{"formula": "Mg6TeSe5", "sg": "P31m, No. 157", "xc": "r2SCAN+D3(BJ)", "energy of mixing from MgTe and MgSe in the P63mc structure [meV/atom]": 7.158}